Computed values

We ran DFT (PBEsol) on SnSi2O6 in C2/c and found that its lattice constant a is 9.731 Å, its unit-cell parameter b is 8.942 Å and its c is 5.377 Å. We ran r2SCAN meta-GGA on Sb substituting for Si (site 3 of 3) in Ge5Si3 in P3m1 (with 16.7% antimony) and found that its lattice constant a is 3.967 Å, its c is 13.36 Å, its average distance from the dopant site to its 4 nearest neighbors is 2.684 Å and its volumetric strain based on volume per atom is 5.279 %.